DFT results

Formula & Space group & Theory & Energy above hull [meV/atom] & Cohesive energy [eV/atom] & Density [g/cm³] \\
\hline
ordered Sr$_{1.5}$Ca$_{0.5}$Ge & Ibam, No. 72 & r2SCAN & 68 & 3.16 & 3.63 \\